Computed values

[r2SCAN] rhombohedral ZrWC2 (R-3m): volume = 11.5 Å³/atom
[r2SCAN] BeCm2TiO6 (R3): volume = 12.4 Å³/atom
[PBE] LaYAl2O6 (P21/m): volume = 10.8 Å³/atom
[r2SCAN+U+rVV10] monoclinic TlFeCl3 (C2/c): volume = 24.5 Å³/atom
[r2SCAN] orthorhombic VCr2GeB4 (Pmmm), spin-restricted: volume = 8.7 Å³/atom
[r2SCAN+rVV10] hexagonal Rb3TaTe5 (P-62m): volume = 36.1 Å³/atom
[HSE06] monoclinic NaCu3S2 (C2/m): volume = 17.9 Å³/atom
[PBE] tetragonal BaZnSb2 (I4/mmm): volume = 30.6 Å³/atom
[r2SCAN] cubic Gd2Pd3Pt3 (Im-3m): volume = 17.5 Å³/atom
[r2SCAN] Sr2ScAlO5 (Ima2): volume = 13.7 Å³/atom
[r2SCAN] orthorhombic LiMnN2 (Pna2_1): volume = 10.7 Å³/atom
[r2SCAN] half-Heusler LiCdSb: volume = 24.9 Å³/atom